Computed values

| crystal | symmetry | system | theory | lowest Γ-point phonon frequency excluding acoustic modes (imaginary reported as negative) [1/cm] |
|---|---|---|---|---|
| zirconium ditelluride | - | isolated sheet | PET-OMAD-S (machine-learned potential) | 99.28 |
| As3In4P | Cmm2, #35 | biaxially strained by +3.6% in the (100) plane, cell otherwise fixed | PBE | 51.36 |
| MgAg2SiTe4 | I-4 | - | MACE-MPA-0 (machine-learned potential) | 29.86 |
| Co3Ni2Si10 | C2/m | - | PET-OMat-S (machine-learned potential) | 111.5 |
| Si3Sn | P-3m1, #164 | biaxial ε∥ = -1%, (10-10) plane | GFN1-xTB (tight binding) | 28.60 |
| Ni6Pd | Immm, #71 | - | MEAM (force field) | 88.85 |
| Ti5W3 | Im-3m, #229 | - | PET-OMat-S (machine-learned potential) | -70.00 |
| rock-salt sodium bromide | Fm-3m, #225 | biaxial ε∥ = -1.2%, (001) plane | PET-OMat-S+D3(BJ) (machine-learned potential) | 139.5 |
| CGePb2 | P-4m2, #115 | - | SevenNet-l3i5 (machine-learned potential) | 55.23 |
| molybdenum diselenide | - | isolated sheet, uniaxially strained in-plane by +2.4%, normal to a shortest lattice vector, remaining dimensions unchanged | Stillinger-Weber (force field) | 166.2 |
| Cl6Cs2GaLi | R-3m, #166 | - | MACE-MPA-0 (machine-learned potential) | 21.54 |
| AlIn7N8 | Cm, #8 | - | MACE-MPA-0+D3(BJ) (machine-learned potential) | 82.89 |